Computed values

* magnesium–niobium neutral-atom pair in isolation, lowest electronic state found, spin-unrestricted: scalar-relativistic Hartree-Fock (remark: unlike r2SCAN's) net number of unpaired spins (1.1 Å apart) 5, net number of unpaired spins (1.2 Å apart) 5, net number of unpaired spins (1.3 Å apart) 5, net number of unpaired spins (1.4 Å apart) 5, net number of unpaired spins (1.5 Å apart) 5
* pair of Pt(111) electrodes separated by amorphous HfO$_2$, O atom (bonded to 3 Hf at 2.00 to 2.10 Å; 3.4 Å into the amorphous HfO2 from the electrode's outer plane) in a stack: LAK ΔSCF on r²SCAN geometries (remark: atoms' shifts narrowly missed their lab check; one small model of the interface; the stack has a lower, rebuilt form; the shift's zero is unsure by a few tenths of an eV) core-level O 1s binding-energy shift (relative to the mean line 3 to 5.5 Å from the metal in the amorphous HfO2) -0.26 eV
* SiH$_3$F adsorbed on the Mo(111) surface: detailed balance with unit sticking on rev-vdW-DF2 (remark: this method missed its lab check on binding energies; some starts fell apart, so it may be short-lived) log10 of the desorption rate constant in s⁻¹ (200 °C) 0.2, log10 of the desorption rate constant in s⁻¹ (300 °C) 3.0, log10 of the desorption rate constant in s⁻¹ (400 °C) 4.9
* the gas-phase dissociative ionization e⁻ + MoO(OMe) → MoO⁺ + OCH3 + 2 e⁻: PBE0-D3(BJ)//ωB97X-D3(BJ) (remark: not checked against measurements; a ground state's spin is unsure) thermochemical threshold energy at 0 K 11.96 eV
* O vacancy capturing one H in amorphous Ga-Zn-O (Ga:Zn = 1:5): HSE06 (remark: a learned potential made the glass; not checked against measurements) standard deviation over sites of the lowest single-hop barrier (charge +1, from H on metal to a hydroxyl) 0.25 eV, standard deviation over sites of the lowest single-hop barrier (charge +1, H moves among the metals) 0.62 eV
* In-Zn-O in the amorphous phase (In:Zn at. ratio 1:3), O atom (bonded to 1 In and 3 Zn; 2.15 Å from the defect) at an O vacancy holding two H (charge +2; as one H on metal and a hydroxyl; the missing O was bonded to 3 In and 1 Zn; nearest metals Zn at 2.1 Å, In at 2.1 Å, In at 2.2 Å, In at 2.7 Å and Zn at 2.8 Å): r2SCAN (remark: not checked against measurements; a learned potential made the glass; without the cell's charged background, about 0.2 eV higher per unit of positive charge; with the core hole its sign may differ) initial-state O 1s binding-energy shift (relative to its element's mean in the defect-free film) 0.03 eV, initial-state O 1s binding-energy shift (relative to the same atom without the defect) -0.01 eV
* I* on N/Ti-terminated TiN(100): detailed balance with unit sticking on r²SCAN+rVV10//rev-vdW-DF2 (remark: the same calculation in rev-vdW-DF2 missed its lab check on binding energies) log10 of the desorption rate constant in s⁻¹ (200 °C) -20.1, log10 of the desorption rate constant in s⁻¹ (300 °C) -14.2, log10 of the desorption rate constant in s⁻¹ (400 °C) -10.1
* pristine am-InGaZnO$_4$ surface, surface Zn atom (bonded to 3 O, and to C of the adsorbate; 1.7 Å below the adsorbate-free surface's top heavy atom) beside reacted AlMe3 (split into C2H6Al (on O and Zn) and CH3 (on In)), coverage 0.86 per nm²: r²SCAN ΔSCF on r²SCAN+rVV10 geometries (remark: its lab check passed, but had no case like this; one small patch, and a learned potential made the glass; other products may be lower) core-level Zn 2p3/2 binding-energy shift (relative to the substrate's own line) 0.85 eV, initial-state part of the Zn 2p3/2 shift (relative to the substrate's own line) 0.80 eV, final-state (screening) part of the Zn 2p3/2 shift (relative to the substrate's own line) 0.05 eV
* Al on a Ni site at the Σ9 (221)[1$\bar{1}$0] symmetric tilt grain boundary of CsCl-structured NiAl, one antisite atom per 0.74 nm²: RPBE (remark: not checked against measurements) segregation energy from a substitutional site in bulk NiAl (negative if bound) (most stable site) -1.12 eV
* hydroxylated (101) face of α-cristobalite SiO$_2$ with 4.9 OH nm⁻² present as single silanols, band of the O-H stretch of weakly hydrogen-bonded OH bonded to Si (the higher in wavenumber of 2 such; one mode per cell) at the reacting site before the step Hf-O-H* + HfCl4 → Hf-O-HfCl3* + HCl (earlier: HfCl4 binds at O-H and loses Cl as HCl, then H2O replaces the grafted group's Cl with OH, releasing HCl (three times)), 1.6 nm² cell: PBEsol mean length of the stretching bonds 0.979 Å
* a-Al$_2$O$_3$ (7.2 OH/nm²), reaction [C6H6N]* + WF6 → F* + [C6H6N]WF5 at a full inhibitor layer of aniline (bound by aniline + OH* → C6H6N* + H2O; 4.5 per nm²), less one molecule per cell,, 1.11 nm² cell, gas at 10 Pa: transition-state theory on rev-vdW-DF2//r²SCAN+rVV10 (remark: not checked against measurements; from a constrained structure, not a true saddle; one patch of a glass that a learned potential made; the slab has a lower form; with estimated vibrations) log10 of the net rate per site in s⁻¹, ignoring competing reactions (250 °C) -9.7, log10 of the net rate per site in s⁻¹, ignoring competing reactions (400 °C) -7.7, log10 of the net rate per site in s⁻¹, ignoring competing reactions (550 °C) -6.4
* oxygen vacancy in amorphous mixed In–Ga oxide, metal ratio In:Ga = 1:5, 180-atom sample no. 2: HSE06 (relaxed in HSE06) + transition-state theory with r²SCAN prefactors (remark: a learned potential made the glass; not checked against measurements) log10 of the defect's diffusivity in cm²/s (at 100 °C, Fermi level at the conduction band minimum, with trapping at charge 0) -25.2, log10 of the defect's diffusivity in cm²/s (at 200 °C, Fermi level at the conduction band minimum, with trapping at charge 0) -20.1, log10 of the defect's diffusivity in cm²/s (at 300 °C, Fermi level at the conduction band minimum, with trapping at charge 0) -16.8, log10 of the defect's diffusivity in cm²/s (at 400 °C, Fermi level at the conduction band minimum, with trapping at charge 0) -14.5
* boron–chromium neutral-atom pair in isolation, lowest electronic state found, head-on collision, by centre-of-mass energy: scalar-relativistic r²SCAN (remark: not checked against measurements) distance of closest approach (at 1000 eV) 0.310 Å, distance of closest approach (at 3000 eV) 0.1877 Å
* C15 HfNi$_2$ (Fd$\bar{3}$m), r2SCAN structure: r²SCAN + Boltzmann transport with a constant mean free path (remark: not checked against measurements) transverse orbital magnetoresistance Δρ/ρ (averaged over three axes, with field times mean free path at 100 T nm) 1.3 %, transverse orbital magnetoresistance Δρ/ρ (averaged over three axes, with field times mean free path at 1000 T nm) 50 %, longitudinal orbital magnetoresistance Δρ/ρ (averaged over three axes, with field times mean free path at 100 T nm) 0.36 %, longitudinal orbital magnetoresistance Δρ/ρ (averaged over three axes, with field times mean free path at 1000 T nm) 5.7 %
* polar dissociation of an isolated CF$_3$CHO molecule to CF$_3$CO⁺ and H⁻ by electron impact, parent molecule: trifluoroacetaldehyde: r²SCAN-D4//ωB97X-D3(BJ) (remark: not checked against measurements) thermochemical threshold energy at 0 K 11.79 eV
* the transition state of the gas-phase reaction Ti(N(CH3)2)4 + Si(NH2)4 → Ti(NHSi(NH2)3)(N(CH3)2)3 + HN(CH3)2, singlet path; second reactant: a molecular model of an amino group; surface modeled: silicon nitride: ωB97X-D3(BJ) (remark: another of the model's groups binds in the highest saddle, which may lie too low) magnitude of the imaginary frequency 1229 cm-1, Ti-N distance (additional bond between the two reactants) 2.31 Å, Ti-N Mayer bond order (additional bond between the two reactants) 0.45, total Hirshfeld charge on the first reactant's atoms -0.13 e
* AlH$_2$F(ads) → AlHF(ads) + H(ads) on Al-terminated γ-TiAl(110): optB88-vdW//rev-vdW-DF2 (remark: the same calculation in rev-vdW-DF2 missed its lab check) energy of the transition state relative to the gas-phase reactant -1.74 eV
* gaseous Al(acnac)3, acnac: 4-methylamino-3-penten-2-onato: PBE0-D3(BJ) shortest Al-N distance (centre to ligand) 2.009 Å, longest Al-N distance (centre to ligand) 2.019 Å, shortest Al-O distance (centre to ligand) 1.869 Å, longest Al-O distance (centre to ligand) 1.886 Å, intrinsic atomic orbital charge on the central Al 1.18 e, Bader charge on the central Al 2.56 e
* Cp adsorbed on Al/Co-terminated CoAl(110): rev-vdW-DF2 (remark: this method missed its lab check) formation energy (against CH4(g) and H2(g)) 4.64 eV
* gallium–osmium neutral-atom pair in isolation, lowest electronic state found, relative to the separate atoms: scalar-relativistic PBE0 (remark: not checked against measurements) interaction energy (0.35 Å apart) 8162.3 eV, interaction energy (0.4 Å apart) 5539.7 eV, interaction energy (0.45 Å apart) 3893.9 eV, interaction energy (0.5 Å apart) 2798.9 eV, interaction energy (0.6 Å apart) 1470.7 eV, interaction energy (0.7 Å apart) 802.3 eV
* zinc-blende GaAs (F-43m), Sb on Ga's site, charge +1, 1 unpaired electron: HSE06 (remark: from a small supercell, whose images affect the defect strongly) on-site force constant of Sb (in any direction) 10.0 eV/Å²
* gas-phase dissociation InEtCl → InCl + C2H5: B2GP-PLYP-D3(BJ)//ωB97X-D3(BJ) (remark: not checked against measurements) bond dissociation energy at 0 K 0.38 eV
* polar orthorhombic (Pca21) ZrO$_2$ with Cr on 18.8% of the cation sites and compensating vacancies on 4.69% of the O sites, stress-free, one quasi-random Zr26Cr6O61 cell: r²SCAN+rVV10 (remark: the polar phase is strongly distorted) mean Bader charge of Cr 1.87 e, mean Bader charge of Zr 2.68 e, mean Bader charge of O -1.32 e
* bare Rh(111) slab, surface Rh atom (bonded to 9 Rh, and to O of the adsorbate; 0.1 Å above the adsorbate-free surface's top heavy atom) beside intact adsorbed iPrOH, coverage 1.01 per nm²: PBEsol ΔSCF on r²SCAN+rVV10 geometries core-level Rh 3d5/2 binding energy (from the Fermi level, calibrated to one measured line) 307.02 eV, core-level Rh 3d5/2 binding-energy shift (relative to the substrate's own line) -0.20 eV